Simulation summary

Task: estimate the r2SCAN+rVV10 result for C14H23NOSi in No. 2.
Answer: energy separation ΔE to the next valence band 0.06 eV

Q: What does DFT (r2SCAN) give for CuSbOSe in No. 26?
A: The energy separation ΔE to the next valence band is 0.26 eV.

Task: estimate the DFT (r2SCAN) result for CsK3Zn2H8 in P-3m1.
Answer: energy separation ΔE to the next valence band 0.11 eV

Task: estimate the r2SCAN+rVV10 result for C6H8FNO2 in No. 76.
Answer: energy separation ΔE to the next valence band 0.00 eV

Q: What does r2SCAN+rVV10 give for C4H4N4O2 in No. 56?
A: The energy separation ΔE to the next valence band is 0.00 eV.

Q: What does DFT (r2SCAN) give for LaWB4 in No. 55?
A: The energy separation ΔE to the next valence band is 0.00 eV.

Task: estimate the DFT (r2SCAN) result for AcWO4Br in C2/m.
Answer: energy separation ΔE to the next valence band 0.40 eV

Task: estimate the r2SCAN+rVV10 result for ordered CsAuSe0.5S0.5 in No. 38.
Answer: energy separation ΔE to the next valence band 1.17 eV

Q: What does r2SCAN+rVV10 give for ScAsS3 in No. 62?
A: The energy separation ΔE to the next valence band is 0.00 eV.

Task: estimate the DFT (r2SCAN) result for La2Ag2O2TeSe in No. 99.
Answer: energy separation ΔE to the next valence band 0.00 eV

Q: What does DFT (r2SCAN) give for ordered Rb0.875Na0.125Si in No. 205?
A: The energy separation ΔE to the next valence band is 0.00 eV.

Q: What does DFT (r2SCAN) give for CeNF in No. 166?
A: The energy separation ΔE to the next valence band is 1.06 eV.